Q: What does r2SCAN give for the recoil ejection of Si from the surface of bare β-Si3N4(10-10) (Si atom 0.55 Å below the topmost atom, with 4 Si-N bonds to the surface, recoil along the outward surface normal, 1.32 nm² cell, 0 K)?
A: The mean length of its Si-N bonds to the surface (before the kick) is 1.79 Å, the Bader charge of the kicked Si (before the kick) is 2.97 e and the mean Bader charge of the N bonded to it (before the kick) is -2.28 e.